Simulation summary

Sc2SeS2 in Fdd2, no spin / r²SCAN+rVV10 / ΔHf: -2.13 eV per atom
monoclinic TiTa2Se4 in C2/m / r²SCAN+rVV10 / ΔHf: -1.04 eV per atom
monoclinic CuMg2InSe4 in Cm / r²SCAN+rVV10 / ΔHf: -0.96 eV per atom
monoclinic Ca2Fe2N3 in C2/m / DFT (r2SCAN) / ΔHf: -0.73 eV per atom
Cd2(SO4)(OH)2 in C2/c / hybrid DFT (HSE06) / ΔHf: -1.32 eV per atom
rhombohedral BiAl(BO3)2 in R-3 / PBE0 / ΔHf: -2.36 eV per atom
Sr4Al6O12Se in I-43m / r²SCAN+rVV10 / ΔHf: -3.26 eV per atom
tetragonal Ba2MnO4 in I4/mmm / DFT (r2SCAN) / ΔHf: -2.66 eV per atom
orthorhombic perovskite HoGaO3 / r²SCAN+rVV10 / ΔHf: -3.12 eV per atom
monoclinic Tl2PbZrSe4 in C2/c / r²SCAN+rVV10 / ΔHf: -0.97 eV per atom
tetragonal Sr7SnSb2O2 in I4/mmm, no spin / DFT (r2SCAN) / ΔHf: -1.77 eV per atom
Y2AuSn in Amm2 / DFT (r2SCAN) / ΔHf: -0.91 eV per atom
HfTa2N in P4/nmm / DFT (r2SCAN) / ΔHf: -0.92 eV per atom
Fe7Ti5O18 in P1 / r²SCAN+U / ΔHf: -2.43 eV per atom
La4Bi2Te in I-42d / r²SCAN+rVV10 / ΔHf: -1.26 eV per atom
orthorhombic ZnIn2SnO6 in Ibca / hybrid DFT (HSE06) / ΔHf: -1.60 eV per atom
hexagonal ordered YTe0.25Se0.75 in P63/mmc / DFT (r2SCAN) / ΔHf: -1.91 eV per atom
ilmenite-type magnesium metastannate in R-3 / r²SCANh / ΔHf: -2.31 eV per atom
monoclinic AgCdTe4 in P21/c / DFT (r2SCAN) / ΔHf: -0.17 eV per atom
orthorhombic AgAl3 in Pmmn / DFT (r2SCAN) / ΔHf: -0.01 eV per atom
tetragonal CaIrSi3 in I4mm / DFT (r2SCAN) / ΔHf: -0.67 eV per atom
triclinic lithium ditungstate in P-1 / hybrid DFT (HSE06) / ΔHf: -2.22 eV per atom
Cu2HgSnTe3S in Cm / r²SCAN+rVV10 / ΔHf: -0.20 eV per atom
rhombohedral vanadium sesquioxide / DFT (r2SCAN) / ΔHf: -2.67 eV per atom; vs experiment: formation enthalpy = -1219.6 kJ/mol (rhombohedral, 298 K)
monoclinic lanthanum beryllate in C2/c / hybrid DFT (HSE06) / ΔHf: -3.21 eV per atom
γ-Ge3N4 in Fd-3m / DFT (r2SCAN) / ΔHf: -0.06 eV per atom; vs experiment: Ge3N4 (phase not stated): formation enthalpy = -61.9 kJ/mol, or -0.0917 eV/atom (298 K)
K2Zn6O7 in P42/mnm / r²SCANh / ΔHf: -1.62 eV per atom
Y2Zr2N3 in C2/m / DFT (r2SCAN) / ΔHf: -1.67 eV per atom
orthorhombic K2AgP in Cmcm / hybrid DFT (HSE06) / ΔHf: -0.38 eV per atom
Dy3AlS6 in Cmc21 / DFT (r2SCAN) / ΔHf: -2.14 eV per atom
monoclinic AgBr2 in C2/m / r²SCAN+rVV10 / ΔHf: -0.30 eV per atom
trigonal Mg3Nb6O11 in P-3m1 / DFT (r2SCAN) / ΔHf: -2.68 eV per atom